DFT results

The reaction NH3(g) → N(surface) + 3/2 H2(g) on reconstructed clean C54-TiSi$_2$(001) after adsorption of 15.3 N per nm² (surface area of 1.57 nm² per cell) was studied in r²SCAN+rVV10 (remark: not checked against measurements; a rebuilt layer, which a real surface needn't reach), where its mean reaction energy (from zero up to this coverage) equals -0.73 eV. The reaction 1/2 O2(g) → O(surface) on diamond(111), with one H on each top C atom, after adsorbing 2.3 O per nm² (surface area of 0.88 nm² per cell) was studied in HSE06//r²SCAN+rVV10 (remark: r2SCAN+rVV10 missed its lab check on metals), where its mean reaction energy (from zero up to this coverage) equals -1.61 eV and its mean reaction energy (from 1.1 per nm² up to this coverage) equals -1.67 eV. Within r²SCAN+rVV10, the reaction HF(g) → HF(surface, split or whole) on α-quartz SiO2(10-10) with 7.6 vicinal silanols per nm², after adsorbing 0.8 HF per nm² (surface area of 1.31 nm² per cell) (remark: not checked against measurements) is found to have a mean reaction energy (from zero up to this coverage) of -0.85 eV. Within rev-vdW-DF2//r²SCAN+rVV10, the reaction H(g) → H(surface) on initially clean ZrN(100) after adsorption of 4.8 H atoms per nm² (surface area of 0.84 nm² per cell) (remark: not checked against measurements; a rebuilt layer, which a real surface needn't reach) is found to have a mean reaction energy (from zero up to this coverage) of -2.42 eV. Within rev-vdW-DF2//r²SCAN+rVV10, the reaction H2S(g) → S(surface) + H2(g) on Ir(100) surface carrying 0.9 adsorbed sulfur atoms per nm², with no termination before adsorption (surface area of 1.18 nm² per cell) (remark: r2SCAN+rVV10 missed its lab check) is found to have a mean reaction energy (from zero up to this coverage) of -2.77 eV. The reaction OH(surface) + 1/2 F2(g) → F(surface) + 1/2 O2(g) + 1/2 H2(g) on hydroxylated monoclinic ZrO$_2$(001), with 7.5 bridging OH per nm², after replacing 0.9 OH per nm² by F (surface area of 1.07 nm² per cell) was studied in HSE06//r²SCAN+rVV10 (remark: not checked against measurements), where its mean reaction energy (from zero up to this coverage) equals -0.80 eV. Within rev-vdW-DF2//r²SCAN+rVV10, the reaction O(surface) + 1/2 S2(g) → S(surface) + 1/2 O2(g) on clean bixbyite Y$_2$O$_3$(111) with 6.2 O/nm² exchanged for S (surface area of 1.94 nm² per cell) (remark: not checked against measurements; a rebuilt layer, which a real surface needn't reach) is found to have a mean reaction energy (from zero up to this coverage) of 1.82 eV. Within RPBE//r²SCAN+rVV10, the reaction HBr(g) → Br(surface) + 1/2 H2(g) on Nb(110) surface carrying 3.3 adsorbed bromine atoms per nm², with no termination before adsorption (surface area of 0.92 nm² per cell) (remark: r2SCAN+rVV10 missed its lab check) is found to have a mean reaction energy (from zero up to this coverage) of -2.28 eV. The reaction 1/2 O2(g) → O(surface) on initially clean InP(110) after adsorption of 24.5 O atoms per nm² (surface area of 1.47 nm² per cell) was studied in r²SCAN+rVV10 (remark: this method missed its lab check on metals; a rebuilt layer, which a real surface needn't reach), where its mean reaction energy (from zero up to this coverage) equals -3.11 eV and its mean reaction energy (from 16.3 per nm² up to this coverage) equals -3.05 eV. The reaction OH(surface) + 1/2 Br2(g) → Br(surface) + 1/2 O2(g) + 1/2 H2(g) on restructured, hydroxylated h-La$_2$O$_3$(0001) surface bearing OH, after OH-to-Br exchange at 2.5 sites per nm² (surface area of 1.20 nm² per cell) was studied in r²SCAN+rVV10 (remark: not checked against measurements; a rebuilt layer, which a real surface needn't reach), where its mean reaction energy (from zero up to this coverage) equals 0.62 eV. Within HSE06//r²SCAN+rVV10, the reaction HI(g) → I(surface) + 1/2 H2(g) on I-covered Si(111) at 5.2 I atoms/nm², starting from the clean (2×2) reconstruction with adatoms and rest atoms (surface area of 1.53 nm² per cell) (remark: r2SCAN+rVV10 missed its lab check on metals; a rebuilt layer, which a real surface needn't reach) is found to have a mean reaction energy (from zero up to this coverage) of -1.68 eV. The reaction O(g) → O(surface) on initially bare Pd(111), after adsorbing 11.4 O per nm² (0.79 nm² cell) was studied in RPBE//r²SCAN+rVV10 (remark: r2SCAN+rVV10 missed its lab check; a rebuilt layer, which a real surface needn't reach; its electronic state is in doubt; r2SCAN+rVV10's magnetism here may be an artefact), where its mean reaction energy (from zero up to this coverage) equals -3.26 eV. The reaction O(surface) + 2 HF(g) → 2 F(surface) + H2O(g) on α-Al$_2$O$_3$(1$\bar{1}$02) (initially bare) after replacement of 4.1 O/nm² with 2 F per O (surface area of 1.22 nm² per cell) was studied in r²SCAN+rVV10 (remark: not checked against measurements; a rebuilt layer, which a real surface needn't reach), where its mean reaction energy (from zero up to this coverage) equals -2.31 eV and its mean reaction energy (from 1.6 per nm² up to this coverage) equals -2.37 eV. The reaction Cl(g) → Cl(surface) on Au(111) surface carrying 13.7 adsorbed chlorine atoms per nm², with no termination before adsorption (surface area of 0.87 nm² per cell) was studied in RPBE//r²SCAN+rVV10 (remark: r2SCAN+rVV10 missed its lab check; a rebuilt layer, which a real surface needn't reach), where its mean reaction energy (from zero up to this coverage) equals -1.64 eV. Within RPBE//r²SCAN+rVV10, the reaction 1/2 F2(g) → F(surface) on initially bare W(100), after adsorbing 2.5 F per nm² (0.80 nm² cell) (remark: r2SCAN+rVV10 missed its lab check; r2SCAN+rVV10's magnetism here may be an artefact) is found to have a mean reaction energy (from zero up to this coverage) of -4.33 eV and a mean reaction energy (from 1.2 per nm² up to this coverage) of -4.39 eV. The reaction Br(g) → Br(surface) on initially bare Mo(211), after adsorbing 1.0 Br per nm² (0.97 nm² cell) was studied in rev-vdW-DF2//r²SCAN+rVV10 (remark: r2SCAN+rVV10 missed its lab check; r2SCAN+rVV10's magnetism here may be an artefact), where its mean reaction energy (from zero up to this coverage) equals -4.24 eV. Within rev-vdW-DF2//r²SCAN+rVV10, the reaction O(surface) + Cl2(g) → 2 Cl(surface) + 1/2 O2(g) on rutile GeO$_2$ with 2.8 substitutions per nm² (2 Cl for one O) on its originally clean (110) facet (surface area of 1.07 nm² per cell) (remark: not checked against measurements; sensitive to the slab's thickness) is found to have a mean reaction energy (from zero up to this coverage) of -0.25 eV. The reaction 1/2 O2(g) → O(surface) on O adsorbed at 12.5 per nm² on Ge(100)-(2×1) with one H terminating each dimer atom (surface area of 1.28 nm² per cell) was studied in RPBE//r²SCAN+rVV10 (remark: r2SCAN+rVV10 missed its lab check on metals; a rebuilt layer, which a real surface needn't reach), where its mean reaction energy (from zero up to this coverage) equals -2.35 eV and its mean reaction energy (from 6.2 per nm² up to this coverage) equals -2.37 eV. The reaction HCl(g) → Cl(surface) + 1/2 H2(g) on Ru(10$\bar{1}$0) surface carrying 8.7 adsorbed chlorine atoms per nm², with no termination before adsorption (surface area of 0.92 nm² per cell) was studied in RPBE//r²SCAN+rVV10 (remark: r2SCAN+rVV10 missed its lab check; r2SCAN+rVV10's magnetism here may be an artefact), where its mean reaction energy (from zero up to this coverage) equals -0.87 eV. The reaction 1/2 H2(g) → H(surface) on initially clean, unterminated 4H-SiC(11$\bar{2}$0) after adsorbing 3.7 nm⁻² of H (surface area of 1.07 nm² per cell) was studied in r²SCAN+rVV10 (remark: this method missed its lab check on metals), where its mean reaction energy (from zero up to this coverage) equals -1.28 eV and its mean reaction energy (from 1.9 per nm² up to this coverage) equals -1.30 eV. Within HSE06//r²SCAN+rVV10, the reaction HCl(g) → HCl(surface, split or whole) on GaN(10$\bar{1}$0) whose top Ga and N atoms carry one OH and one H respectively, after adsorbing 1.0 HCl per nm² (surface area of 0.99 nm² per cell) (remark: not checked against measurements; a rebuilt layer, which a real surface needn't reach) is found to have a mean reaction energy (from zero up to this coverage) of -1.26 eV. Within rev-vdW-DF2//r²SCAN+rVV10, the reaction HCl(g) → HCl(surface, split or whole) on HCl/a-HfO$_2$ at 3.3 HCl adsorbed per nm², with 6.7 OH per nm² before adsorption (surface area of 1.20 nm² per cell) (remark: not checked against measurements; a rebuilt layer, which a real surface needn't reach; one patch of a glass that a learned potential made) is found to have a mean reaction energy (from 1.7 per nm² up to this coverage) of -1.08 eV. Within RPBE//r²SCAN+rVV10, the reaction HCl(g) → Cl(surface) + 1/2 H2(g) on initially bare Si$_{0.5}$Ge$_{0.5}$(100)-p(2×2) with buckled dimers after adsorption of 9.8 Cl per nm² (surface area of 1.23 nm² per cell) (remark: r2SCAN+rVV10 missed its lab check on metals; a rebuilt layer, which a real surface needn't reach; one random arrangement of the alloy) is found to have a mean reaction energy (from zero up to this coverage) of -0.82 eV. The reaction 1/2 F2(g) → F(surface) on initially clean AlN(10$\bar{1}$0) after adsorption of 8.6 F atoms per nm² (surface area of 0.93 nm² per cell) was studied in HSE06//r²SCAN+rVV10 (remark: not checked against measurements; a rebuilt layer, which a real surface needn't reach), where its mean reaction energy (from 6.5 per nm² up to this coverage) equals -3.24 eV. Within RPBE//r²SCAN+rVV10, the reaction HBr(g) → HBr(surface, split or whole) on HBr-adsorbed a-InGaZnO$_4$ (7.7 HBr/nm², initially bare surface) (surface area of 1.16 nm² per cell) (remark: not checked against measurements; a rebuilt layer, which a real surface needn't reach; one patch of a glass that a learned potential made) is found to have a mean reaction energy (from 6.0 per nm² up to this coverage) of -1.01 eV. Within RPBE//r²SCAN+rVV10, the reaction O(surface) + F2(g) → 2 F(surface) + 1/2 O2(g) on rutile SnO$_2$ with 7.0 substitutions per nm² (2 F for one O) on its originally clean (110) facet (surface area of 1.29 nm² per cell) (remark: not checked against measurements; a rebuilt layer, which a real surface needn't reach; sensitive to the slab's thickness) is found to have a mean reaction energy (from zero up to this coverage) of -3.93 eV. The reaction HF(g) → HF(surface, split or whole) on fluorinated wurtzite-type ZnO(10$\bar{1}$0) (restructured, F-bearing) after a surface HF uptake of 0.7 molecules/nm² (surface area of 1.34 nm² per cell) was studied in rev-vdW-DF2//r²SCAN+rVV10 (remark: not checked against measurements; a rebuilt layer, which a real surface needn't reach), where its mean reaction energy (from zero up to this coverage) equals -0.62 eV. Within HSE06//r²SCAN+rVV10, the reaction N(surface) + 3 HBr(g) → 3 Br(surface) + NH3(g) on rearranged form of bare β-Si3N4(0001), after replacing 1.3 N per nm² by 3 Br each (1.50 nm² cell) (remark: not checked against measurements; a rebuilt layer, which a real surface needn't reach; its edge-sharing tetrahedra may be unusually reactive) is found to have a mean reaction energy (from zero up to this coverage) of -6.70 eV and a mean reaction energy (from 0.7 per nm² up to this coverage) of -7.39 eV. Within rev-vdW-DF2//r²SCAN+rVV10, the reaction HF(g) → HF(surface, split or whole) on MgO(111) after fluorination, with 13.1 bridging F/nm², plus 8.7 HF/nm² adsorbed (surface area of 0.92 nm² per cell) (remark: not checked against measurements; a rebuilt layer, which a real surface needn't reach) is found to have a mean reaction energy (from zero up to this coverage) of -1.23 eV and a mean reaction energy (from 6.6 per nm² up to this coverage) of -1.36 eV. The reaction NH3(g) → N(surface) + 3/2 H2(g) on initially bare Ag(111), after adsorbing 13.9 N per nm² (0.86 nm² cell) was studied in RPBE//r²SCAN+rVV10 (remark: r2SCAN+rVV10 missed its lab check; a rebuilt layer, which a real surface needn't reach; the slab may be too thin), where its mean reaction energy (from zero up to this coverage) equals 3.91 eV. Within RPBE//r²SCAN+rVV10, the reaction HBr(g) → HBr(surface, split or whole) on clean (110) surface of GaAs following HBr adsorption to a coverage of 8.9 molecules/nm² (surface area of 1.35 nm² per cell) (remark: r2SCAN+rVV10 missed its lab check on metals; a rebuilt layer, which a real surface needn't reach) is found to have a mean reaction energy (from zero up to this coverage) of -0.57 eV and a mean reaction energy (from 6.7 per nm² up to this coverage) of -0.50 eV. The reaction 1/2 H2(g) → H(surface) on initially bare NbN(100), after adsorbing 2.6 H per nm² (0.78 nm² cell) was studied in r²SCAN+rVV10 (remark: not checked against measurements), where its mean reaction energy (from zero up to this coverage) equals -0.04 eV and its mean reaction energy (from 1.3 per nm² up to this coverage) equals -0.03 eV.